DFT (r2SCAN) run on GdEuLiS3 (C2/m, no. 12) finished: NN Li–S separation = 2.47 angstrom, NN Gd–S separation = 2.73 angstrom, NN Eu–S separation = 2.95 angstrom
DFT (r2SCAN) run on Cr6WV5 (Cmmm, no. 65) finished: NN V–Cr separation = 2.54 angstrom, NN W–Cr separation = 2.57 angstrom
DFT (r2SCAN) run on AgPt2Ca5 (I4/mcm, no. 140) finished: minimum Pt–Pt interatomic distance = 2.83 angstrom, NN Ca–Pt separation = 2.95 angstrom, NN Ca–Ag separation = 3.33 angstrom
DFT (r2SCAN) run on Ga2CuSc2 (P4/mbm, no. 127) finished: NN Cu–Ga separation = 2.51 angstrom, NN Sc–Ga separation = 2.76 angstrom
DFT (r2SCAN) run on Zn4Ag5Ca2 (Fmmm, no. 69) finished: NN Ag–Zn separation = 2.58 angstrom, NN Ca–Zn separation = 3.22 angstrom
DFT (r2SCAN) run on Sn2Cu4Sr (I4/mcm, no. 140) finished: minimum Cu–Cu interatomic distance = 2.48 angstrom, NN Cu–Sn separation = 2.65 angstrom, NN Sr–Cu separation = 3.27 angstrom
DFT (r2SCAN) run on Ga2ZnCuIr2Zr3 (Amm2, no. 38) finished: NN Cu–Ga separation = 2.51 angstrom, NN Cu–Zn separation = 2.53 angstrom, NN Ir–Ga separation = 2.71 angstrom, NN Zr–Ir separation = 2.76 angstrom
r2SCAN+U run on copper(II) bisulfate (Cu(HSO4)2) (P21/c, no. 14) finished: NN H–O separation = 1.00 angstrom, NN S–O separation = 1.45 angstrom, NN Cu–O separation = 1.96 angstrom
r2SCAN+U run on Pu3LaBa4O12 (C2/m, no. 12) finished: NN Pu–O separation = 2.09 angstrom, NN La–O separation = 2.35 angstrom, NN Ba–O separation = 2.66 angstrom
r2SCAN+rVV10 run on RbK2AlP2 (Ibam) finished: NN Al–P separation = 2.44 angstrom, NN K–P separation = 3.17 angstrom, minimum Rb–Rb interatomic distance = 3.22 angstrom
DFT (r2SCAN) run on Rh4Sr2Sb3As (P-4m2, no. 115) finished: NN Rh–As separation = 2.56 angstrom, NN Rh–Sb separation = 2.56 angstrom, NN Sr–Sb separation = 3.39 angstrom
DFT (r2SCAN) run on AlMnCrV (F-43m, no. 216) finished: NN Cr–Al separation = 2.57 angstrom, NN Mn–Al separation = 2.57 angstrom, NN V–Cr separation = 2.57 angstrom